Compound, Space group, Theory, Remark, BSE absorption cross-section at the first Cl K-edge peak [Mb]
tetragonal thorium nitride chloride (ThNCl), "P4/nmm, #129", the Bethe-Salpeter equation for an X-ray absorption spectrum (on r2SCAN's bands), -, 0.22
rhombohedral Ca2CuO2Cl, "R-3m, #166", the Bethe-Salpeter equation for an X-ray absorption spectrum (on r2SCAN's bands), -, 0.28
monoclinic Li4BeCl6, "Cc, #9", the Bethe-Salpeter equation for an X-ray absorption spectrum (on r2SCAN's bands), at one of Cl's 6 sites, 0.26
monoclinic silver tetrachloroaurate (AgAuCl4), "C2/c, #15", the Bethe-Salpeter equation for an X-ray absorption spectrum (on r2SCAN's bands), at one of Cl's 2 sites, 0.19